According to DFT (PBEsol), HfO4Sc2 (Cmmm) has a bulk modulus of 135 GPa.
At the BLYP level, Al3BaZn2 (P6/mmm) shows a formation energy of -0.27 eV/atom.